When the gas-phase ion-pair formation e⁻ + MoCpMe(CO)3 → MoCp(CO)3⁺ + CH3⁻ + e⁻ is calculated with ωB97M-V//ωB97X-D3(BJ) (remark: not checked against measurements), the thermochemical threshold energy at 0 K is 9.02 eV.
We ran B3LYP-D4/C-PCM on As-doped oxide etching by H3PO4(aq) (cluster Si(OH)3-OAs(OH)2, Si-O bond broken) (extra explicit waters: 3, etchant: 1 M, mechanism: associative) (remark: this method missed its lab check) and found that its Gibbs energy rise at 25 °C (between the two points that set ωB97M-V's barrier) is 55.0 kJ/mol.
We ran r2SCAN on an O atom (bonded to 3 Ga; 3.04 Å from the defect) at an O vacancy holding one H (charge -1; as H on metal; the missing O was bonded to 2 In and 1 Ga; nearest metals In at 1.6 Å, In at 2.0 Å, In at 2.9 Å, In at 3.5 Å and Ga at 3.5 Å) in low-density amorphous structure of InGaZnO4 at 5.24 grams per cubic centimetre (remark: such values missed their lab check; a learned potential made the glass; metals trap two of the electrons, and in HSE06 such forms are almost never as stable as charge +1) and found that its quadrupole coupling C_Q of ¹⁷O is 5.69 MHz and its field-gradient asymmetry η is 0.30.
We ran HSE06 on a substitutional Zr impurity at the Li site in ferroelectric LiNbO3 (R3c, No. 161) (each chemical potential set to the energy per atom of the pure element) (remark: a hybrid suits this metal reservoir poorly; not checked against measurements) and found that its formation energy with Fermi level in mid gap is -5.35 eV, its most stable charge with Fermi level in mid gap is 3 e, its formation energy with Fermi level at valence band top (charge +3) is -13.20 eV and its formation energy with Fermi level at valence band top (charge +2) is -8.82 eV.
When AlMe3 adsorbed on 4H-SiC(0001), with one H on each top Si atom (coverage 1.02 per nm², intact) is calculated with CCSD(T)-corrected RPA+rSE//r²SCAN+rVV10 (remark: not checked against measurements; the cluster correction is less sure than usual; counts from the monomer, though the vapour can be largely dimers), the adsorption energy (negative if bound) is -0.32 eV.
We ran HSE06-D3(BJ)//r²SCAN+rVV10 with a CCSD(T) cluster correction on the etch step (*Si)3SiH + CF3(g) → (*Si)3Si• + CHF3(g) (CF3• taking H) on (111) surface of silicon with every outermost atom terminated by a single hydrogen atom (cell area 1.15 nm²) (remark: this method missed its lab check on barriers; no saddle was found; semilocal DFT tends to lower or remove radicals' barriers; the barrier from the intact adsorbed state is unknown) and found that its overall barrier (largest rise from any state to a later one, desorption included) is 0.13 eV.
When the reaction H2O* → OH* + H* on Si-terminated CoSi2(111) precovered with 10.8 O per nm² (1.12 nm² cell) is calculated with optB88-vdW//rev-vdW-DF2 (remark: the same calculation in rev-vdW-DF2 missed its lab check on clean surfaces' barriers; the surface itself rearranges; the layer rearranges into a lower form than its reference; the layer has a lower arrangement that the search missed; the barrier may be too high, as the path starts above the reactants' lowest state; counts from the reactant's rearranged layer; the top may be too high, as its layer is in a higher form than the reactant's; may include a further rebuilding of the surface), the activation barrier from the adsorbed reactant is 1.78 eV.
When an ordered monolayer of the amine C4H11N (R-NH2 → RNH2*, R = butyl) on pristine α-Al2O3(0001) (grafting density 2.56 molecules/nm², 1 per simulation cell) is calculated with rev-vdW-DF2 (remark: this kind of calculation missed its lab check), the monolayer thickness (from the uncoated surface's top atom to the molecules', not counting H) is 3.2 Å.